Computed values

Task: estimate the r²SCAN+rVV10 result for cubic ZnS (110)/MgGeAs$_2$ (100).
Answer: interface separation energy 0.533 J/m^2, smallest cross-interface atomic separation 2.27 Å and dipole-induced potential shift at the interface 0.135 eV

Task: estimate the r²SCAN result for orthorhombic CoMoP (No. 62).
Answer: theoretical density 8.61 g/cc, decomposition energy (negative if stable) -84 meV/atom, cohesion energy 5.14 eV per atom and density of states at the Fermi level 0.36 per eV per atom

Q: What does r²SCAN+rVV10 give for Pm-3m Sr3SnO(100) on P63mc Ru7B3(10-10), fit 2?
A: The interface separation energy is 2.34 J/m^2, the smallest cross-interface atomic separation is 2.40 Å and the V$_{CPD}$ is -1.46 eV.

Q: What does r²SCAN+rVV10 give for P63/mmc Tl(0001) on P4/nmm LaCuOSe(100) (remark: this method failed a lab check: work of separation)?
A: The interface separation energy is 0.633 J/m^2.

Q: What does r²SCAN+rVV10 with HSE06 band edges give for ZrCoBi (110) contacted by Ta$_3$S$_2$ (010) (remark: this method failed a lab check: a barrier's change between two metals on one substrate)?
A: The φ$_{Bn}$ is 0.362 eV and the φ$_{Bp}$ is 0.933 eV.

Task: estimate the r²SCAN+rVV10 result for Pnnm RuAs2(001) on P63/mmc CuScO2(10-10).
Answer: interface separation energy 1.10 J/m^2, smallest cross-interface atomic separation 1.99 Å and dipole-induced potential shift at the interface 0.572 eV

Q: What does r²SCAN+rVV10 with HSE06 band edges give for a rhombohedral BaTiO$_3$ (11-20)/tetragonal PbTiO$_3$ (100) stack?
A: The valence-band edge of BaTiO$_3$ above that of PbTiO$_3$ is -0.816 eV and the conduction-band edge of BaTiO$_3$ above that of PbTiO$_3$ is -0.00741 eV.

Q: What does r²SCAN+rVV10 give for Lu$_2$Sn$_2$O$_7$ (110)/t-HfO$_2$ (100)?
A: The interface separation energy is 1.98 J/m^2, the smallest cross-interface atomic separation is 2.04 Å and the dipole-induced potential shift at the interface is 0.0681 eV.

Q: What does r²SCAN with HSE06 band edges give for PtSi on InAs(110) (remark: this method failed a lab check: a barrier's change between two contacts on one III–V crystal; this method failed a lab check: a barrier's change between two nitrides or other such compounds on Si or Ge)?
A: The φ$_{Bn}$ is -0.585 eV and the φ$_{Bp}$ is 0.834 eV.

Q: What does r²SCAN+rVV10 give for Pd (100)/BaSrTi$_2$O$_6$ (110) [perovskite (100)] (remark: this method failed a lab check: work of separation)?
A: The interface separation energy is 1.93 J/m^2.

Task: estimate the r²SCAN result for trigonal FeNi$_3$Se$_4$ (No. 164).
Answer: net magnetic moment μ 0.25 μB per atom

Q: What does r²SCAN+rVV10 with HSE06 band edges give for P213 OsSi(100) on P3221 SiO2(10-11), fit 4?
A: The valence-band edge of OsSi above that of SiO$_2$ is 4.10 eV and the conduction-band edge of OsSi above that of SiO$_2$ is -2.97 eV.